Compound  Symmetry  Case  observed  Functional  Remark  Electron effective mass [electron masses]
Au2ZnSiS4  #121  under 2 GPa  -  DFT (PBEsol)  -  0.09
GeSi2O6  #21  (100) in-plane biaxial strain of -1%  -  DFT-LDA  -  0.70
MgCdHF3  #63  -  -  GLLB-SC  doubtful  1.24
ThTi2O6  C2/c  -1% uniaxial strain along [010]  -  DFT (PBEsol)  -  2.61
CsScMo2O8  P-3m1  -1% uniaxial strain along [1-100]  -  DFT (r2SCAN)  -  1.16
ScInS2Te  #44  -  -  DFT (PBEsol)  doubtful  0.72
MgCd2Zn3O6  #8  -  -  mBJ  -  0.35
ordered Sn0.5Ge0.5Se0.5Te0.5  #99  -  -  DFT (r2SCAN)  -  0.21
ordered LiTa0.5Nb0.5O3  #146  -  -  DFT (PBE)  doubtful  1.26
GeTi2O6  #21  -  -  DFT (PBE)  doubtful  1.59
K2CuBiBr6  #225  -  -  r2SCAN+D3(BJ)  -  0.29
ordered Mg0.2Zn0.8O  #160  (0001) in-plane biaxial strain of -0.5%  -  DFT (r2SCAN)  -  0.23
SiC  #186  (0001) in-plane biaxial strain of +0.8%  unstrained SiC (phase not stated): electron mass = 0.6 m_e  DFT (PBE)  -  0.41
Pb2Se2VO8Cl  #4  under 4 GPa  -  DFT-LDA  -  1.97
AlPO4  #82  uniaxially strained by +2.4% along [110]  -  AM05  -  1.44
α-Si3N4  -  uniaxial [0001] strain of +2.4%, laterally clamped  Si3N4 (amorphous): electron mass = 0.5 m_e (film, approximate value)  DFT (PBE)  -  0.41
ScY2InO6  #146  -  -  DFT-LDA  -  0.49
MgZn2O3  #12  -  -  DFT (PBEsol)  -  0.23
Al6P3As2Sb  #5  -  -  DFT (PBEsol)  -  0.27
NaBiTi2O6  #99  -  -  DFT (PBE)  doubtful  1.02
trigonal Se  -  shear strain of +4.5% between the [1-100] and [0001] directions  -  PBE+D3(BJ)  -  0.09
Ba3ZrSn2O9  #47  with the lattice vectors of Ba3ZrTi2O9  -  DFT (PBE)  -  0.27
CuTe2Br  #14  with the lattice vectors of CuTe2I  -  PBE+D3(BJ)  -  0.64
Sc5Ga2N7  #166  -  -  PW91  -  0.39
SnC7  P-43m  -  -  DFT (PBEsol)  -  0.48
SrPbTi2O6  #25  shear strain of +3% between the [001] and [100] directions  -  DFT (PBEsol)  doubtful  0.70
MgZn5O6  #8  -  -  vdW-DF-cx  -  0.20
SnZnO2  #11  -  -  DFT-LDA  -  0.40
ordered Sc0.8Ga0.2N  #12  -  -  DFT-LDA  doubtful: the gap is so narrow that the bands may be inverted  0.27
Lu4Y2O9  #146  -  -  DFT (PBEsol)  -  0.44
ordered AlTe0.25Se0.375S0.375  #8  -  -  r2SCAN+D3(BJ)  -  0.48
SnGeS3Se  P1  +3% biaxial strain in the (001) plane  -  rSCAN  -  0.40